Simulation summary

compound, space group, theory, energy of mixing from ZrRuFeSn and ZrOsFeSn in the P-43m structure [meV/atom]
Zr2RuOsFe2Sn2, #111, r2SCAN, -1.820